Simulation summary

We ran GGA-PBE on the (001) surface of rock-salt HfC [Fm-3m] (4.6 Å film) (remark: doubtful) and found that its WF is 2.93 eV. When HfC (Fm-3m) is measured, the work function is 3.47 eV (298 K).
We ran r²SCAN on the (001) facet of pyrite-type nickel disulphide (t_film = 5.5 Å) and found that its WF is 5.13 eV.
When the (100) facet of MoRuN2 [Pnnm, #58] (t_film = 7.4 Å) is calculated with GGA-PBE, the WF is 4.73 eV.
When the (10-10) surface of Zr2CO [R-3m] (3.8 Å film) is calculated with DFT-LDA, the WF is 3.60 eV.